[DFT-r2SCAN] Tl₄CdPu₃O₁₂ in No. 229: electron effective mass m* = 3.90 mₑ
[r2SCAN+rVV10] C₄H₂CsN₃O₄ in No. 14: electron effective mass m* = 3.00 mₑ
[DFT-r2SCAN] K₂Sb(SO₄)F₃ in No. 19: electron effective mass m* = 4.10 mₑ
[DFT-r2SCAN] K2SbB3O8 in P21/c: electron effective mass m* = 0.74 mₑ
[r2SCAN+rVV10] RaDyAgS₃ in No. 12: electron effective mass m* = 0.46 mₑ
[DFT-r2SCAN] SrB2O4 in Pbcn: electron effective mass m* = 0.53 mₑ
[DFT-r2SCAN] lithium borocarbide in No. 194: electron effective mass m* = 0.26 mₑ
[DFT-r2SCAN] BaNd₂PtO₅ in No. 127: electron effective mass m* = 0.74 mₑ
[r2SCAN+U] KUCl6 in C2: electron effective mass m* = 32.00 mₑ
[r2SCAN+rVV10] PdUCl₆ in No. 12: electron effective mass m* = 2.60 mₑ
[r2SCAN+U] UV₂O₆ in No. 136: electron effective mass m* = 37.00 mₑ
[DFT-r2SCAN] Sm₃GaO₆ in No. 36: electron effective mass m* = 0.49 mₑ